When Cd₄MgSeTe₄ (No. 119) is calculated with hybrid DFT (HSE06), the theoretical band gap is 1.71 eV.
We ran r2SCAN+rVV10 on Cu₂InGaO₄ (No. 12) and found that its formation energy is -1.43 eV/atom.